Simulation summary

Compound; Case; Theory; Remark; Result
fluorinated anatase TiO2(001), with 4.7 terminal F per nm²; recoil ejection of F from the surface, T = 0 K, cell area A = 1.28 nm², E_recoil = 7.188 eV, outward and ⊥ surface, outermost F bound to 1 surface Ti, single trajectory; r2SCAN molecular dynamics; -; "magnetisation integrated within the F's atomic spheres at t = 6.54 fs 0.00 μ_B; magnetisation integrated within the F's atomic spheres at t = 14.17 fs 0.00 μ_B; magnetisation integrated within the F's atomic spheres at t = 23.44 fs 0.00 μ_B; magnetisation integrated within the F's atomic spheres at t = 32.68 fs 0.30 μ_B; magnetisation integrated within the F's atomic spheres at t = 47.93 fs 0.46 μ_B; magnetisation integrated within the F's atomic spheres at t = 62.62 fs 0.54 μ_B"
initially bare Mo(110), then modified (added F: 7.2 per nm²); recoil ejection of F from the surface, kick along the outward normal to the F atom, which has 3 F-Mo bonds to the surface and is outermost, 0.84 nm² cell at 0 K, one trajectory after a recoil of 5.733 eV; r2SCAN molecular dynamics; "may be off, as the trajectory didn't conserve energy well; the fragment may still share charge with the slab where its flight was stopped"; "magnetisation integrated within the F's atomic spheres at t = 7.24 fs 0.00 μ_B; magnetisation integrated within the F's atomic spheres at t = 15.45 fs 0.00 μ_B; magnetisation integrated within the F's atomic spheres at t = 23.52 fs 0.00 μ_B; magnetisation integrated within the F's atomic spheres at t = 35.17 fs 0.00 μ_B"